Formula; Symmetry; System; Theory; Result; measured
Pb₂ZrTiO₆ (PZT 50/50); P4/mmm; -; DFT (PBEsol); "unit-cell parameter a 5.682 Å; c-axis lattice parameter 4.059 Å; density ρ 8.229 g/cm³; mean nearest-neighbour distance 2.148 Å; shortest distance between lead and a neighbouring atom 2.841 Å"; -
MgFe3Si2O8; C2/m; -; PBE+U; "unit-cell parameter a 10.44 Å; b 6.067 Å; c-axis lattice parameter 4.976 Å; conventional-cell β 90.10 deg"; -
K2NiF4-type MoO₄Sr₂; -; at 2 GPa; DFT (PBEsol); "unit-cell parameter a 3.864 Å; c-axis lattice parameter 12.78 Å; density ρ 5.834 g/cm³; mean nearest-neighbour distance 2.110 Å; d_min(O–first shell) 1.932 Å; longest O–neighbour distance in the first coordination sphere 2.093 Å"; MoO4Sr2 (K2MgF4 type, I4/mmm) at ambient pressure: a = 3.92, c = 12.84 Å
Cs2Rb2NCl; Pm; -; DFT (PBEsol); "unit-cell parameter a 8.005 Å; b 5.424 Å; c-axis lattice parameter 10.17 Å; density ρ 3.672 g/cm³; mean nearest-neighbour distance 2.901 Å; conventional-cell β 95.15 deg"; -
Cs2CuInI6; Fm-3m; at 2 GPa; DFT (PBE); "unit-cell parameter a 11.47 Å; density ρ 5.311 g/cm³; mean nearest-neighbour distance 3.050 Å; d_min(Cu–first shell) 2.777 Å; longest Cu–neighbour distance in the first coordination sphere 2.777 Å; volume strain εV -7.844 %"; -
O₆Si₂Ti; C222; -1.2% biaxial strain in the (100) plane; DFT-LDA; "unit-cell parameter a 5.187 Å; b 9.256 Å; c-axis lattice parameter 5.729 Å; density ρ 2.415 g/cm³; mean nearest-neighbour distance 1.630 Å; d_min(O–first shell) 1.608 Å"; -
AlAsInP; P3m1; -; DFT (PBE); "unit-cell parameter a 4.108 Å; c-axis lattice parameter 6.807 Å; density ρ 4.134 g/cm³; mean nearest-neighbour distance 2.500 Å; d_min(P–first shell) 2.470 Å; longest P–neighbour distance in the first coordination sphere 2.585 Å"; -
MoN₂W; P6₃/mmc; -0.75% biaxial strain in the (0001) plane; DFT (PBE); "unit-cell parameter a 2.833 Å; c-axis lattice parameter 11.57 Å; density ρ 12.71 g/cm³; mean nearest-neighbour distance 2.172 Å; d_min(N–first shell) 2.159 Å; longest N–neighbour distance in the first coordination sphere 2.209 Å"; -
C₂NbSiTa₂; I4mm; -; DFT (PBEsol); "unit-cell parameter a 3.069 Å; c-axis lattice parameter 17.59 Å; density ρ 10.16 g/cm³; mean nearest-neighbour distance 2.248 Å"; -
Al₄C₅HfZr; R3m; +0.8% biaxial strain in the (0001) plane; DFT (PBE); "unit-cell parameter a 3.368 Å; c-axis lattice parameter 40.92 Å; density ρ 5.425 g/cm³; mean nearest-neighbour distance 2.099 Å; d_min(Al–first shell) 1.948 Å; longest Al–neighbour distance in the first coordination sphere 2.182 Å"; -
AlInGa4P4As2; Cm; -1% biaxial strain in the (100) plane; DFT (PBEsol); "unit-cell parameter a 6.863 Å; b 11.74 Å; c-axis lattice parameter 6.773 Å; density ρ 4.482 g/cm³; mean nearest-neighbour distance 2.373 Å; d_min(Al–first shell) 2.376 Å"; -
ZrTi2O6; C2; -1.5% biaxial strain in the (100) plane; DFT (PBEsol); "unit-cell parameter a 10.34 Å; b 5.643 Å; c-axis lattice parameter 6.311 Å; density ρ 2.553 g/cm³; mean nearest-neighbour distance 1.823 Å; d_min(Zr–first shell) 1.954 Å"; unstrained ZrTi2O6 (srilankite, Pbcn): density 4.77 g/cm³